First-principles data

When Ra2YMoO6 (Fm-3m) is calculated with PET-MAD-S 1.6 (machine-learned potential) (remark: without LO-TO splitting), the top optical phonon is 657 cm-1.